Computed values

crystal, case, method, remark, complexation free energy at 25 °C (reactant complex minus separated reactants) [kJ/mol], "ΔG‡(TS1) vs. separated reactants (Ge–F formation + H transfer, 25 °C) [kJ/mol]", "ΔG for forming the first intermediate, an adduct, from the separate reactants at 25 °C [kJ/mol]", "ΔG(TS2, Ge–O formation + H transfer) vs. separated reactants at 25 °C [kJ/mol]", "second-intermediate free energy referenced to the free reactants (adduct, 25 °C) [kJ/mol]", "G_rel of the 3rd intermediate (adduct, T = 25 °C, zero at isolated reactants) [kJ/mol]"
the aqueous cleavage of the Ge-O bond of Ge(OH)2F-OSiH3 (a cluster model of SiGe's oxide) by HF, "3 further explicit waters, etchant at 1 mol/L, associative path", PBE0-D3(BJ)/SMD//B3LYP-D4, this method missed its lab check, 13.7, 25.0, 1.4, 27.7, 12.7, 36.8